Calculated properties

When the (110) surface of Cs2AgFeCl6 [Fm-3m] (7.1 Å film) is calculated with r2SCAN+rVV10 (remark: not the ground state), the magnetization M is 0.50 μB/atom.
We ran PET-OMAD-S (machine-learned potential) on tetragonal BiCdK [No. 129] and found that its volume is 32.8 A^3/atom.
When a slab model of the (10-10) surface of AlAg5 (~9 Å slab cut parallel to the {11-20} planes of the hexagonal parent structure) is calculated with vdW-DF3-opt1, the WF is 4.60 eV.
We ran r2SCAN meta-GGA on the (110) surface plane of tetragonal Pb5SSe2Te2 [No. 107] (8.8-Å-thick slab) and found that its calculated direct band gap is 1.246 eV.